Computed values

Compound & Case & Method & Remark & Result \\
\hline
gaseous PCl2Br & name: bromodichlorophosphine & ωB97M-V//ωB97X-D3(BJ) & - & E(cation, optimized) − E(cation, neutral geometry) -0.59 eV \\
gaseous [GaBr3]2 & name: gallium tribromide dimer & ωB97M-V//ωB97X-D3(BJ) & - & E(cation, optimized) − E(cation, neutral geometry) -1.19 eV; energy of the rearranged anion minimum relative to the vertically formed anion -1.48 eV \\
gaseous CH2NMe2 & name: dimethylaminomethyl radical & ωB97M-V//ωB97X-D3(BJ) & - & E(cation, optimized) − E(cation, neutral geometry) -0.90 eV \\
gaseous Mo(allyl)(CO) & name: (allyl)(carbonyl)molybdenum & ωB97M-V//ωB97X-D3(BJ) & a ground state's spin is unsure & E(cation, optimized) − E(cation, neutral geometry) -0.39 eV; energy change of the anion on relaxation from the neutral geometry -0.02 eV \\
gaseous WF4Cl2 & name: dichlorotetrafluorotungsten & ωB97M-V//ωB97X-D3(BJ) & - & E(cation, optimized) − E(cation, neutral geometry) -1.37 eV; energy change of the anion on relaxation from the neutral geometry -0.33 eV \\
gaseous SiH3(Me-amd) & name: (N,N'-dimethylacetamidinato)silane & ωB97M-V//ωB97X-D3(BJ) & - & positive-ion energy change on relaxing from the neutral's geometry (ion undergoes rearrangement) -1.04 eV \\
gaseous Zn(CH2Ph)Cl & name: (benzyl)chlorozinc & ωB97M-V//ωB97X-D3(BJ) & - & E(cation, optimized) − E(cation, neutral geometry) -0.28 eV \\
gaseous CrF & name: chromium monofluoride & ωB97M-V//ωB97X-D3(BJ) & - & E(cation, optimized) − E(cation, neutral geometry) -0.10 eV; energy change of the anion on relaxation from the neutral geometry -0.01 eV \\
gaseous RhCp(NMe3) & name: (cyclopentadienyl)(trimethylamine)rhodium & ωB97M-V//ωB97X-D3(BJ) & - & E(cation, optimized) − E(cation, neutral geometry) -0.33 eV \\
gaseous ZnEt(NiPr2) & name: (diisopropylamido)(ethyl)zinc & ωB97M-V//ωB97X-D3(BJ) & - & E(cation, optimized) − E(cation, neutral geometry) -0.24 eV \\
gaseous RuI2(CO)4 & name: tetracarbonyldiiodoruthenium & ωB97M-V//ωB97X-D3(BJ) & - & positive-ion energy change on relaxing from the neutral's geometry (ion undergoes rearrangement) -0.61 eV; E$_{anion}$(relaxed, weakly bound fragments) − E$_{anion}$(neutral geometry) -0.73 eV \\
gaseous CoCl(CO)3 & name: tricarbonylchlorocobalt & ωB97M-V//ωB97X-D3(BJ) & a ground state's spin is unsure & E(cation, optimized) − E(cation, neutral geometry) -0.60 eV \\
gaseous CH2BrI & name: bromoiodomethane & ωB97M-V//ωB97X-D3(BJ) & - & positive-ion energy change on relaxing from the neutral's geometry (ion undergoes rearrangement) -0.28 eV \\
gaseous MoOCl2 & name: dichlorooxomolybdenum & ωB97M-V//ωB97X-D3(BJ) & - & E(cation, optimized) − E(cation, neutral geometry) -0.34 eV; energy change of the anion on relaxation from the neutral geometry -0.11 eV \\
gaseous Ru(CO)4(CNMe) & name: tetracarbonyl(methyl isocyanide)ruthenium & ωB97M-V//ωB97X-D3(BJ) & - & E(cation, optimized) − E(cation, neutral geometry) -1.07 eV \\
gaseous GeHMeCl & name: chlorohydrido(methyl)germanium & ωB97M-V//ωB97X-D3(BJ) & - & E(cation, optimized) − E(cation, neutral geometry) -1.05 eV; energy change of the anion on relaxation from the neutral geometry -0.80 eV \\
gaseous SiF2 & name: silicon difluoride & ωB97M-V//ωB97X-D3(BJ) & - & E(cation, optimized) − E(cation, neutral geometry) -0.41 eV; energy change of the anion on relaxation from the neutral geometry -0.13 eV \\
gaseous MoCl3I & name: trichloroiodomolybdenum & ωB97M-V//ωB97X-D3(BJ) & - & E(cation, optimized) − E(cation, neutral geometry) -0.13 eV; energy change of the anion on relaxation from the neutral geometry -0.78 eV \\
gaseous LaCp3 & name: tris(cyclopentadienyl)lanthanum & ωB97M-V//ωB97X-D3(BJ) & - & E(cation, optimized) − E(cation, neutral geometry) -0.17 eV; energy change of the anion on relaxation from the neutral geometry -0.10 eV \\
gaseous Cr(CO)4 & name: tetracarbonylchromium & ωB97M-V//ωB97X-D3(BJ) & a ground state's spin is unsure & E(cation, optimized) − E(cation, neutral geometry) -1.38 eV \\
gaseous BaS & name: barium monosulfide & ωB97M-V//ωB97X-D3(BJ) & - & E(cation, optimized) − E(cation, neutral geometry) -0.25 eV; energy change of the anion on relaxation from the neutral geometry -0.09 eV \\
gaseous BH2(CO) & name: carbonyldihydridoboron & ωB97M-V//ωB97X-D3(BJ) & - & E(cation, optimized) − E(cation, neutral geometry) -0.34 eV; energy change of the anion on relaxation from the neutral geometry -0.11 eV \\
gaseous PtI4 & name: platinum tetraiodide & ωB97M-V//ωB97X-D3(BJ) & - & positive-ion energy change on relaxing from the neutral's geometry (ion undergoes rearrangement) -1.11 eV; energy change of the anion on relaxation from the neutral geometry -0.35 eV \\
gaseous Ru(C2Me2)(CO)3 & name: (2-butyne)tricarbonylruthenium & ωB97M-V//ωB97X-D3(BJ) & - & E(cation, optimized) − E(cation, neutral geometry) -1.52 eV; energy change of the anion on relaxation from the neutral geometry -0.44 eV \\